{"formula": "PbCdSn₂Sb₄", "sg": "I4̄, no. 82", "xc": "r2SCAN", "formation energy from the elements [eV atom⁻¹]": 0.05}